First-principles data

When Pt(111) on Li2SiO3(100) (lithium metasilicate structure) is calculated with r2SCAN+rVV10, the equilibrium interface separation deq is 2.47 angstrom.

When Re(0001) on LaAlO3(10−10) (rhombohedral perovskite structure) is calculated with r2SCAN+rVV10, the equilibrium interface separation deq is 1.62 angstrom.

We ran r2SCAN+rVV10 on Ag(111) bonded to polar orthorhombic hafnia-type ZrO2(110) and found that its equilibrium interface separation deq is 2.33 angstrom.

We ran r2SCAN+rVV10 on Ir(001) on LaAlO3(10−14) (rhombohedral perovskite structure) and found that its equilibrium interface separation deq is 2.00 angstrom.

When W(110) bonded to baddeleyite-type HfO2(111) is calculated with r2SCAN+rVV10, the equilibrium interface separation deq is 1.61 angstrom.

When Ta(110) on HfO2(100) (polar orthorhombic hafnia structure) is calculated with r2SCAN+rVV10, the equilibrium interface separation deq is 1.39 angstrom.

When Pd(001) bonded to SnO2(101) is calculated with r2SCAN+rVV10, the equilibrium interface separation deq is 1.66 angstrom.

We ran r2SCAN+rVV10 on Pd(111) bonded to GaPO4(01−12) and found that its equilibrium interface separation deq is 2.01 angstrom.

We ran r2SCAN+rVV10 on Cu(001) bonded to LiGaO2(100) and found that its equilibrium interface separation deq is 1.91 angstrom.

When Ag(001) on MgCO3(10−14) (calcite structure) is calculated with r2SCAN+rVV10, the equilibrium interface separation deq is 2.48 angstrom.

When Ag(111) bonded to YAlO3(100) is calculated with r2SCAN+rVV10, the equilibrium interface separation deq is 2.28 angstrom.